{"formula": "aluminum nitride", "case": "N antisite on the Al site, charge -3, spin 1/2, about C1 symmetry, nucleus: Al with 4 N at 1.79 to 1.89 Å, 1.79 Å from the atom with the most spin", "xc": "PBEsol on HSE06 geometries", "²⁷Al nuclear quadrupole coupling constant (NQCC) [MHz]": 7.72, "spin density integrated over the atom's Voronoi cell [electrons]": 0.029}